[transition-state theory on optB88-vdW//r2SCAN+rVV10 (no better than guessing on published processes)] bare W(110) versus amorphous SiO2 with 4.1 OH per nm², initial uptake of triethylaluminium after the inhibitor aniline (100 Pa; a layer with a one-molecule gap in each cell wherever it stays), precursor at 10 Pa (remark: r2SCAN+rVV10 missed its lab check on sticking probabilities; first steps on ideal surfaces, not a film's selectivity; one patch of a glass that a learned potential made; the slab has a lower form; this approach missed its lab check on selectivity; uptake on W(110) may be too high): log10 of the uptake rate on W(110) over that on SiO2 (150 °C) = 0.0, log10 of the uptake rate on W(110) over that on SiO2 (250 °C) = 0.0, log10 of the uptake rate on W(110) over that on SiO2 (350 °C) = 0.0